Simulation summary

According to r²SCAN+rVV10 with HSE06 band edges + a hydrogenic model with r²SCAN's band mass, the Al interstitial (Al_i) in 3R-MoS2 (#160) (growth conditions chosen to minimise the dopant's formation energy, Al chemical potential -1.21 eV referenced to the element) (remark: a lower state may be missing; not checked against measurements) has a formation energy at the VBM for charge state 0 of 3.10 eV.